DFT results

According to r2SCAN+U, BiMn2O6Tl (#146) has a Tl 6s PDOS per atom integrated over occupied states of 0.9, an occupied Tl 6s band centre relative to the VBM of -6.83 eV, a Tl 6p PDOS per atom integrated over occupied states of 0.7, an occupied Tl 6p band centre relative to the VBM of -4.72 eV, a Bi 6s PDOS per atom integrated over occupied states of 1.8 and an occupied Bi 6s band centre relative to the VBM of -9.38 eV.

At the DFT-r2SCAN level, Sc2HfPt9 (P4/mmm) shows a Sc 3d PDOS per atom integrated over occupied states of 1.8, an E_F-referenced center of mass of the occupied Sc 3d partial DOS of -3.11 eV, a Hf 5d PDOS per atom integrated over occupied states of 2.9, an E_F-referenced center of mass of the occupied Hf 5d partial DOS of -3.84 eV, a Pt 5d PDOS per atom integrated over occupied states of 8.9 and an E_F-referenced center of mass of the occupied Pt 5d partial DOS of -3.46 eV.

According to DFT-r2SCAN, CrMn4V3 (#123) has a V 3d PDOS per atom integrated over occupied states of 3.9, an E_F-referenced center of mass of the occupied V 3d partial DOS of -1.86 eV, a Cr 3d PDOS per atom integrated over occupied states of 5.0, an E_F-referenced center of mass of the occupied Cr 3d partial DOS of -2.72 eV, a Mn 3d PDOS per atom integrated over occupied states of 5.7 and an E_F-referenced center of mass of the occupied Mn 3d partial DOS of -2.68 eV.

At the DFT-r2SCAN level, NaBaZrF7 (Pnma) shows a Ba 5p PDOS per atom integrated over occupied states of 6.0, an occupied Ba 5p band centre relative to the VBM of -8.47 eV, a Zr 4d PDOS per atom integrated over occupied states of 1.5, an occupied Zr 4d band centre relative to the VBM of -2.77 eV, a F 2p PDOS per atom integrated over occupied states of 5.7 and an occupied F 2p band centre relative to the VBM of -1.55 eV.

According to DFT-r2SCAN, Cu3Pd4Zn2 (#164) has a Pd 4d PDOS per atom integrated over occupied states of 9.5, an E_F-referenced center of mass of the occupied Pd 4d partial DOS of -2.89 eV, a Cu 3d PDOS per atom integrated over occupied states of 9.8, an E_F-referenced center of mass of the occupied Cu 3d partial DOS of -2.45 eV, a Zn 3d PDOS per atom integrated over occupied states of 10 and an E_F-referenced center of mass of the occupied Zn 3d partial DOS of -7.22 eV.

At the r2SCAN+rVV10 level, CeP2Rb3S8 (#4) shows a S 3p PDOS per atom integrated over occupied states of 4.7 and an occupied S 3p band centre relative to the VBM of -3.17 eV.

According to DFT-r2SCAN, As2Ni2Sc (#129) has an As 4p PDOS per atom integrated over occupied states of 3.8 and an E_F-referenced center of mass of the occupied As 4p partial DOS of -4.80 eV.

At the DFT-r2SCAN level, B6Si (#166) shows a Si 3p PDOS per atom integrated over occupied states of 2.2, an E_F-referenced center of mass of the occupied Si 3p partial DOS of -2.62 eV, a B 2p PDOS per atom integrated over occupied states of 2.4 and an E_F-referenced center of mass of the occupied B 2p partial DOS of -4.30 eV.

According to DFT-r2SCAN, Bi2(SO4)3 (P21/c) has an O 2p PDOS per atom integrated over occupied states of 4.9 and an occupied O 2p band centre relative to the VBM of -3.02 eV.

According to r2SCAN+rVV10, C12H10N2NiO4 (#15) has a N 2p PDOS per atom integrated over occupied states of 3.6, an occupied N 2p band centre relative to the VBM of -5.43 eV, a H 1s PDOS per atom integrated over occupied states of 0.7, an occupied H 1s band centre relative to the VBM of -6.78 eV, a Ni 3d PDOS per atom integrated over occupied states of 8.3 and an occupied Ni 3d band centre relative to the VBM of -1.42 eV.

According to DFT-r2SCAN, FeGe3Pt4Y2 (#115) has an Y 4d PDOS per atom integrated over occupied states of 2.0, an E_F-referenced center of mass of the occupied Y 4d partial DOS of -2.72 eV, a Fe 3d PDOS per atom integrated over occupied states of 6.6, an E_F-referenced center of mass of the occupied Fe 3d partial DOS of -3.24 eV, a Pt 5d PDOS per atom integrated over occupied states of 9.0 and an E_F-referenced center of mass of the occupied Pt 5d partial DOS of -4.11 eV.

At the DFT-r2SCAN level, Y2CoPt3Al4 (P-4m2) shows an Al 3p PDOS per atom integrated over occupied states of 2.3 and an E_F-referenced center of mass of the occupied Al 3p partial DOS of -3.34 eV.

At the DFT-r2SCAN level, NiSc6Zn5 (#65) shows a Sc 3d PDOS per atom integrated over occupied states of 2.1, an E_F-referenced center of mass of the occupied Sc 3d partial DOS of -1.68 eV, a Ni 3d PDOS per atom integrated over occupied states of 8.8, an E_F-referenced center of mass of the occupied Ni 3d partial DOS of -2.06 eV, a Zn 3d PDOS per atom integrated over occupied states of 9.9 and an E_F-referenced center of mass of the occupied Zn 3d partial DOS of -7.29 eV.

According to r2SCAN+U, Cl2Co2F5K3 (#44) has a F 2p PDOS per atom integrated over occupied states of 5.8 and an occupied F 2p band centre relative to the VBM of -3.32 eV.

According to DFT-r2SCAN, AlGaMgS4 (#82) has a Ga 4s PDOS per atom integrated over occupied states of 0.9, an occupied Ga 4s band centre relative to the VBM of -7.10 eV, a Ga 4p PDOS per atom integrated over occupied states of 1.7, an Al 3p PDOS per atom integrated over occupied states of 1.6, a S 3p PDOS per atom integrated over occupied states of 4.9 and an occupied S 3p band centre relative to the VBM of -1.78 eV.

According to DFT-r2SCAN, Ca6Pd5Rh (#65) has a Rh 4d PDOS per atom integrated over occupied states of 9.0, an E_F-referenced center of mass of the occupied Rh 4d partial DOS of -1.53 eV, a Pd 4d PDOS per atom integrated over occupied states of 9.7 and an E_F-referenced center of mass of the occupied Pd 4d partial DOS of -2.68 eV.